Within HSE06 ΔSCF on r²SCAN+rVV10 geometries, an In atom (in C2H6In; bonded to 2 C, and to 2 O of the surface) of reacted InMe3 (split into C2H6In (on O) and CH3 (on Al)) on amorphous Al<sub>2</sub>O<sub>3</sub> surface at a coverage of 7.2 OH per nm² (at a coverage of 0.90/nm²) (remark: its lab check passed, but had no case like this; one small patch, and a learned potential made the glass; the surface is metastable, as it has a lower form; its calibration, in a metal, may not carry over; other products may be lower) is found to have an In 3d5/2 core ionization energy (relative to the vacuum level of the surface with no adsorbate, calibrated using one experimental peak) of 449.80 eV.